DFT results

Y8NiTe4Se3 in R-3m
functional: r2SCAN+rVV10
unscreened Drude plasma frequency ħω_p: 1.92 eV
lowest plasmon energy: 15.95 eV
solar absorptance at zero transmittance: 60 %
daylight transmittance of a 10 nm film: 63 %
hyperbolic bandwidth: 0.00 eV
⟨ε2^inter⟩ (800–2500 nm): 20